Computed values

Within r2SCAN+U, Ni5O6 (space group C2/m) (T = 300 K) is found to have a phonon frequency below which 50% of the heat is carried for a grain size of 100 nm of 112 cm⁻¹ and a phonon frequency below which 90% of the heat is carried for a grain size of 100 nm of 243 cm⁻¹.
Within r2SCAN+U, ilmenite-type MnGeO3 (space group R-3) (at 600 K) is found to have a phonon frequency below which 50% of the heat is carried for a grain size of 100 nm of 95 cm⁻¹ and a phonon frequency below which 90% of the heat is carried for a grain size of 100 nm of 261 cm⁻¹.
RhSb2 (space group P21/c) (at 600 K) was studied in r2SCAN, where its phonon frequency below which 50% of the heat is carried for a grain size of 100 nm equals 73 cm⁻¹ and its phonon frequency below which 90% of the heat is carried for a grain size of 100 nm equals 151 cm⁻¹.
Within r2SCAN, GaScO3 (space group R-3) (T = 600 K) is found to have a phonon frequency below which 50% of the heat is carried for a grain size of 100 nm of 108 cm⁻¹ and a phonon frequency below which 90% of the heat is carried for a grain size of 100 nm of 294 cm⁻¹.